{"formula": "LiCaSb", "sg": "P4/nmm", "xc": "GGA-PBEsol", "heat of formation [eV per atom]": -0.95}
{"formula": "Ga4Ni3CoGe4", "sg": "I-42m", "xc": "PET-OMat-S (machine-learned potential)", "heat of formation [eV per atom]": -0.23}
{"formula": "HfLiNO", "sg": "Pmmn", "xc": "r²SCAN", "heat of formation [eV per atom]": -2.48}
{"formula": "ZnMgS2", "sg": "I-42d", "xc": "PET-OMAD-S (machine-learned potential)", "heat of formation [eV per atom]": -1.12}
{"formula": "Li2TiF6", "sg": "P-31m", "xc": "SCAN+rVV10", "remark": "doubtful: it includes the strain energy of another functional's geometry", "heat of formation [eV per atom]": -3.58}
{"formula": "PdBaN", "sg": "P42/mmc", "xc": "GGA-PBEsol", "heat of formation [eV per atom]": -0.52}
{"formula": "SrScRu2Ge2", "sg": "P4mm", "xc": "LAK", "heat of formation [eV per atom]": -0.56}
{"formula": "BaGa2O4", "sg": "P21", "xc": "SevenNet-0+D3(BJ) (machine-learned potential)", "heat of formation [eV per atom]": -2.32}
{"formula": "GaZnAu2Ba", "sg": "I-4m2", "xc": "r²SCAN", "heat of formation [eV per atom]": -0.58}
{"formula": "Mo4Rh", "sg": "R-3m", "xc": "r²SCAN", "heat of formation [eV per atom]": 0.10}
{"formula": "BeAg2SiS4", "sg": "I-4", "xc": "DFT-LDA", "remark": "doubtful: it includes the strain energy of another functional's geometry", "heat of formation [eV per atom]": -0.62}
{"formula": "Na2CsSbSe2S2", "sg": "Fmm2", "xc": "PET-OMat-S (machine-learned potential)", "heat of formation [eV per atom]": -0.82}
{"formula": "Ti3C", "sg": "R-3c", "xc": "r²SCAN", "heat of formation [eV per atom]": -0.53}
{"formula": "SnPb3S4", "sg": "C2/m", "xc": "GAM", "heat of formation [eV per atom]": -0.41}
{"formula": "Co3RuY2", "sg": "R-3m", "xc": "HSE", "heat of formation [eV per atom]": -0.30}
{"formula": "Al2Cu4TiHf", "sg": "P-6m2", "xc": "BEEF-vdW", "heat of formation [eV per atom]": -0.25}